Computed values

## Sn2Ge5Si in P3m1, As substituting for Sn (next to 3 Ge and 1 Si), 1 in 8
PBE results
calculated highest occupied to lowest unoccupied eigenvalue gap: 0.000 eV

## Mg2CdZnO4 in P4/mmm, no. 123, P-on-O substitution (next to 2 Cd and 4 Mg), sublattice concentration 1/16
HSEsol results
calculated highest occupied to lowest unoccupied eigenvalue gap: 0.273 eV
net spin magnetization integrated over the cell: 1 Bohr magnetons
largest on-site spin moment: 0.241 Bohr magnetons

## Cd2Hg2ZnTe5 in Cm, Bi substituting for Cd (site 2 of 2), 1 in 6
LDA results
calculated highest occupied to lowest unoccupied eigenvalue gap: 0.000 eV

## ordered Ge0.7Si0.3 in Imm2, no. 44, neutral Ge-site vacancy (site 4 of 4), cell size N_atoms = 30
PBE results
calculated highest occupied to lowest unoccupied eigenvalue gap: 0.000 eV

## ordered AlSb0.25As0.75 in P-42m, no. 111, neutral As-site vacancy (site 1 of 2), +1.5% biaxial strain in the (001) plane, 64-atom supercell
HSE06 results
remark: doubtful: the step to a band edge, which was taken from another method's bands, may not hold here
calculated highest occupied to lowest unoccupied eigenvalue gap: 0.051 eV

## CdI2-type tin diselenide, Sb-on-Sn substitution, sublattice concentration 1/9
PBEsol+D3(BJ) results
calculated highest occupied to lowest unoccupied eigenvalue gap: 0.000 eV

## In2Al2PAs3 in Pm, no. 6, Pb-on-In substitution (next to 3 As and 1 P), 25% Pb doping
PBEsol results
calculated highest occupied to lowest unoccupied eigenvalue gap: 0.000 eV

## GeBi2Te4 in R3m, no. 160, Pb-on-Bi substitution (site 1 of 2), biaxially strained by -1.5% in the ordered crystal's own (0001) plane, 1 out of 8
rVV10 results
calculated highest occupied to lowest unoccupied eigenvalue gap: 0.000 eV

## Ge9Si5 in Cm, In substituting for Si (site 2 of 5), 1 in 15
PBEsol results
calculated highest occupied to lowest unoccupied eigenvalue gap: 0.000 eV

## WHfSTe3, sheet
PBEsol results
calculated highest occupied to lowest unoccupied eigenvalue gap: 0.000 eV

## In4Ga3P6As in Cm, no. 8, neutral P-on-In antisite defect (site 3 of 4), cell size N_atoms = 28
PBEsol results
calculated highest occupied to lowest unoccupied eigenvalue gap: 0.065 eV

## ordered GaP0.2As0.8 in R3m, no. 160, Bi-on-As substitution (site 1 of 4), 25% Bi doping
LDA results
calculated highest occupied to lowest unoccupied eigenvalue gap: 0.000 eV

## CdZn2O3 in R3, no. 146, N-on-O substitution (site 2 of 4), 4.17% N doping
LDA results
remark: doubtful: the moment doesn't fit the electron count, so bands are partly filled on this k-mesh
calculated highest occupied to lowest unoccupied eigenvalue gap: 0.000 eV

## ordered Ga0.2Al0.8N in Imm2, no. 44, C-on-N substitution (next to 2 Al and 2 Ga), 10% C doping
PBE results
calculated highest occupied to lowest unoccupied eigenvalue gap: 0.000 eV

## SnSi13 in R3, no. 146, neutral Si-site vacancy (site 1 of 5), cell size N_atoms = 42
rVV10 results
calculated highest occupied to lowest unoccupied eigenvalue gap: 0.000 eV

## bismuth telluride in R-3m, no. 166, +1% biaxial strain in the (0001) plane
PBE+D3(BJ) results
calculated highest occupied to lowest unoccupied eigenvalue gap: 0.154 eV

## BAlSbAs in P1, no. 1
PBEsol results
calculated highest occupied to lowest unoccupied eigenvalue gap: 0.081 eV

## Li2MgPb in P6_3/mmc, no. 194, neutral Li-on-Pb antisite defect, cell size N_atoms = 24
r2SCAN results
remark: doubtful: the moment doesn't fit the electron count, so bands are partly filled on this k-mesh
calculated highest occupied to lowest unoccupied eigenvalue gap: 0.000 eV

## InGaAsSb in Pm, no. 6, neutral In-site vacancy (site 3 of 3), cell size N_atoms = 24
PBEsol results
calculated highest occupied to lowest unoccupied eigenvalue gap: 0.000 eV

## ordered WS0.5Se1.5 in P3m1, no. 156, neutral Se-on-W antisite defect (next to 3 S and 3 Se), cell size N_atoms = 24
r²SCAN0 results
calculated highest occupied to lowest unoccupied eigenvalue gap: 1.191 eV

## Hg3Zn4Se2Te5 in Cm, no. 8, Ga-on-Zn substitution (site 4 of 4), sublattice concentration 1/12
r2SCAN results
calculated highest occupied to lowest unoccupied eigenvalue gap: 0.000 eV

## ordered Sc0.8Al0.2N in R-3m, no. 166, Si-on-N substitution (site 3 of 3), sublattice concentration 1/20
PBEsol results
calculated highest occupied to lowest unoccupied eigenvalue gap: 0.000 eV

## T2-MgAl2C2 in P-3m1, Ag substituting for Mg, 1 in 9
HSE06 results
calculated highest occupied to lowest unoccupied eigenvalue gap: 0.000 eV

## molybdenite (molybdenum disulfide) in P6_3/mmc, no. 194, neutral Mo-on-S antisite defect, cell size N_atoms = 24
vdW-DF-cx results
calculated highest occupied to lowest unoccupied eigenvalue gap: 0.000 eV